compound & symmetry & functional & V/N [Å³ per atom] \\
\hline
Sc2Al2GaN5 & R-3m & HSE & 9.7 \\